Formula  Symmetry  System  lab value  Theory  Remark  Result
monoclinic Sn3Ti2S10  #12  +2.25% uniaxial strain along [010], other dimensions held  -  rev-vdW-DF2  -  calculated bandgap 0.47 eV
trigonal ZnPbSe2  #156  -  -  PBEsol  without LO-TO splitting  highest phonon wavenumber at q = 0 (without LO–TO splitting) 209 cm^-1
rhombohedral SnSSe  #160  +1.6% uniaxial strain along [1-100], other dimensions held  -  PBE  -  elastic strain energy 1.382 meV per atom; stress along the uniaxial loading direction (positive for tension) 1.016 GPa
WMoO6  P21/m  -1% biaxial strain in the (001) plane  -  rVV10  -  mean atomic volume 12.8 A^3/atom
monoclinic PdIrTi2Si4  #6  -1.5% uniaxial strain along [010]  -  PBE  -  mean atomic volume 14.7 A^3/atom
α-tellurium(IV) oxide  -  -2.4% uniaxial strain along [110]  -  PBE  -  directionally averaged hole effective mass (harmonic mean) 1.887 m_e
trigonal PtWSe2Te2  #156  -  -  PBE  doubtful: it includes the strain energy of another functional's geometry  formation energy from the elements -0.15 eV atom⁻¹
WVS4  -  sheet  -  PBE  -  nearest-neighbor distance averaged over all atoms 2.374 Å; thickness between the outermost atoms 3.051 Å; unit-cell edge length a 3.188 Å; lattice parameter b 5.534 Å; mean V-site bond distance (CN = 6) 2.367 Å
PbZnO2  P4/nmm  +3% biaxial strain in the (001) plane  -  PBEsol  -  calculated bandgap 0.27 eV
triclinic ordered ZnSn0.25Ge0.25Si0.5N2  #1  -  -  PET-OMat-S (machine-learned potential)  -  modulus of rigidity (Hill average) 92.55 GPa; VRH-averaged elastic modulus E 233.1 GPa; Poisson's ratio from the Hill-averaged bulk and shear moduli 0.259; aggregate compressional wave velocity VP 7.175 km s⁻¹; vt (polycrystal) 4.090 km s⁻¹; θD from the mean sound velocity 597.0 K
cubic strontium tin oxide  #221  -2% uniaxial strain along [111]  -  LDA  -  directionally averaged hole effective mass (harmonic mean) 1.013 m_e
vacancy-ordered double perovskite cesium hexachlorotellurate  -  -1% biaxial strain in the (001) plane  -  GLLB-SC  doubtful  directionally averaged hole effective mass (harmonic mean) 2.382 m_e
hexagonal NbTa2N3  #174  +1% biaxial strain in the (10-10) plane, other dimensions held  -  PBEsol  -  nearest-neighbor distance averaged over all atoms 2.083 Å; shortest N nearest-neighbour distance 2.037 Å; distance from N to its farthest first-shell neighbor 2.186 Å
cubic perovskite cesium tin triiodide  -  +1.6% uniaxial strain along [001]  -  PBE  -  elastic strain energy 1.302 meV per atom; stress along the uniaxial loading direction (positive for tension) 0.502 GPa
wurtzite AlAs  P63mc  -  AlAs (F-43m): band gap = 2.2 eV (0 K)  r2SCAN  -  calculated bandgap 2.11 eV
orthorhombic Zr2TiO6  #71  at 5 GPa  -  PET-OMat-S+D3(BJ) (machine-learned potential)  -  mean atomic volume 10.2 A^3/atom
tetragonal AlCo2Mo  #123  -  -  PBE  -  electronic density of states near the Fermi level (within about 0.2 eV) 0.514 states/eV per atom; avg. Fermi velocity vF 3.741 10⁵ m/s; modulus of rigidity (Hill average) 129.7 GPa; VRH-averaged elastic modulus E 324.3 GPa; C11 403.3 GPa; C12 104.1 GPa
cubic BiBa2SbS6  #225  -  -  PET-OMat-S (machine-learned potential)  -  mean atomic volume 27.7 A^3/atom
orthorhombic ordered Ba0.5Ca0.5TiO3  #38  -0.5% biaxial strain in the (001) plane  -  rigid-ion Morse (force field)  doubtful  mean atomic volume 12.0 A^3/atom
Al2TeO6  P-421m  -  -  MACE-MPA-0+D3(BJ) (machine-learned potential)  without LO-TO splitting  highest phonon wavenumber at q = 0 (without LO–TO splitting) 806 cm^-1
NaCl-type tin monoarsenide  -  -  -  PBE  -  B0 62 GPa
trigonal ordered Mg0.25Hg0.75O  #156  -  -  PBE  without LO-TO splitting  highest phonon wavenumber at q = 0 (without LO–TO splitting) 550 cm^-1
hexagonal AuPt  #187  -  -  PET-OMAD-S (machine-learned potential)  -  θD from the mean sound velocity 202.8 K
CoRuNi2Ge4  Pm  -  -  PBE  -  electronic density of states near the Fermi level (within about 0.2 eV) 0.391 states/eV per atom
monoclinic Si5Ge7  #8  -  -  HSE03  doubtful: the step to a band edge, which was taken from another method's bands, may not hold here  calculated minimum direct band gap 0.683 eV
Ga6Al2P7As  P3m1  +0.75% biaxial strain in the (0001) plane  -  GFN1-xTB (tight binding)  -  mean atomic volume 22.6 A^3/atom
Li7TaO6  R3  -1.5% uniaxial strain along [1-100]  -  HSE06@PBE  -  calculated bandgap 6.39 eV
α-lead monoxide  #129  +1.5% biaxial strain in the (001) plane  -  rev-vdW-DF2  -  lowest q = 0 optical phonon frequency ν_opt (minus sign if imaginary) 81.44 cm^-1
Al3B5N8  Imm2  -  -  LDA  -  directionally averaged hole effective mass (harmonic mean) 1.186 m_e
triclinic ordered Sc0.25In0.25Ga0.25Al0.25N  #1  P1 order with 56% unlike pairs  -  PBE  -  formation energy from the elements -0.80 eV atom⁻¹
CaF2-type nickel disilicide  -  -3% uniaxial strain along [001]  -  LDA  -  electronic density of states near the Fermi level (within about 0.2 eV) 0.290 states/eV per atom; avg. Fermi velocity vF 6.656 10⁵ m/s
orthorhombic Zn3SSeTe  #44  -  -  PBEsol  -  formation energy from the elements -0.59 eV atom⁻¹